[WC] Bi2S3, sheet, -2% biaxial strain in its plane: hole mass (harmonic mean over directions) = 0.870 m_e